Calculated properties

At the HSEsol level, ordered CuBr$_{0.5}$I$_{0.5}$ in Pmc2$_{1}$ (at the lattice parameters of Cu$_{2}$ClI) shows a calculated minimum vertical band gap of 2.328 eV.

At the DFT (PBE) level, Al$_{2}$RhRu in P4/mmm shows a lowest optical phonon frequency at Γ (imaginary shown as negative) of 137.7 cm-1.

According to DFT (PBE), HgO$_{2}$Pd in Pmna has a lowest optical phonon frequency at Γ (imaginary shown as negative) of -93.08 cm-1.

According to rev-vdW-DF2, a 2D form of WReS3Se (+1.5% uniaxial strain in its plane, at right angles to a shortest lattice vector) has a mean density of states in a window of roughly ±0.2 eV centred on E$_{F}$ of 0.506 states/eV per atom.

According to DFT (PBEsol), CrLi$_{8}$O$_{6}$ in R$\bar{3}$ has a calculated energy gap of 0.00 eV.

According to DFT (PBEsol), lonsdaleite (C) in P6$_{3}$/mmc (+2% biaxial strain in (0001), no Poisson relaxation) has a lowest optical phonon frequency at Γ (imaginary shown as negative) of 507.7 cm-1.

At the DFT (PBEsol) level, PSbScTa in P$\bar{6}$m2 (uniaxial strain ∥ [0001]: -1.2%) shows a mean transverse strain ε$_{trans}$ of 0.481 %.

According to PET-OMat-S (machine-learned potential), Fe$_{3}$RuSn$_{4}$ in R3 has an elastic stiffness coefficient c$_{44}$ of 35.73 GPa, an isotropic Poisson ratio (VRH) of 0.294, a speed of sound (longitudinal, polycrystalline) of 3.847 km/s, a v$_{t}$ (polycrystal) of 2.079 km/s and a θ$_{D}$ from elastic constants of 267.6 K.